GGA-PBEsol run on Al4PAs2Sb (space group Cm, no. 8) finished: mean distance from the Al site to its 4 nearest neighbours = 2.492 Å
GGA-PBEsol run on Cu2Al2S3Se (space group C2) finished: mean distance from the Al site to its 4 nearest neighbours = 2.305 Å
GGA-PBE run on Al8As5Sb3 (space group Cm, no. 8) finished: mean distance from the Al site to its 4 nearest neighbours = 2.565 Å
GGA-PBE run on AlIn5N6 (space group Cm) finished: mean distance from the Al site to its 4 nearest neighbours = 1.937 Å
GGA-PBE run on Al4PAs3 (space group Cm, no. 8) finished: mean distance from the Al site to its 4 nearest neighbours = 2.458 Å
GGA-PBE run on In4Al2P5As (space group Pm, no. 6) finished: mean distance from the Al site to its 4 nearest neighbours = 2.424 Å
PBE+D3(BJ) run on Al6TeSe2S3 (space group Cm) finished: mean distance from the Al site to its 4 nearest neighbours = 2.457 Å
GGA-PBE run on intermetallic IrCoAl2 (space group P2_1, no. 4) finished: mean distance from the Al site to its 4 nearest neighbours = 2.488 Å
GGA-PBEsol run on ZnAl6SiN8 (space group Pm, no. 6) finished: mean distance from the Al site to its 4 nearest neighbours = 1.893 Å
PBE+D3(BJ) run on Al4Se3S (space group Pm, no. 6) finished: mean distance from the Al site to its 4 nearest neighbours = 2.454 Å
GGA-PBEsol run on Na5AlSe2S2 (space group P2_1, no. 4) finished: mean distance from the Al site to its 4 nearest neighbours = 2.357 Å
GGA-PBEsol run on Al4P2AsSb (space group Cm, no. 8) finished: mean distance from the Al site to its 4 nearest neighbours = 2.467 Å
GGA-PBE run on Al2GaP2As (space group Cm, no. 8) finished: mean distance from the Al site to its 4 nearest neighbours = 2.415 Å
PBE+D3(BJ) run on Al8Se7S (space group Cm, no. 8) finished: mean distance from the Al site to its 4 nearest neighbours = 2.467 Å
GGA-PBE run on aluminum gallium nitride AlGa3N4 (space group Pm, no. 6) finished: mean distance from the Al site to its 4 nearest neighbours = 1.913 Å
GGA-PBE run on indium aluminum nitride InAl2N3 (space group Cm, no. 8) finished: mean distance from the Al site to its 4 nearest neighbours = 1.936 Å
PBE+D3(BJ) run on Al8Se5S3 (space group Pm, no. 6) finished: mean distance from the Al site to its 4 nearest neighbours = 2.441 Å
GGA-PBEsol run on Al6P4SbAs (space group Cm, no. 8) finished: mean distance from the Al site to its 4 nearest neighbours = 2.433 Å
r²SCAN run on InAlAsSb (space group Pm, no. 6) finished: mean distance from the Al site to its 4 nearest neighbours = 2.606 Å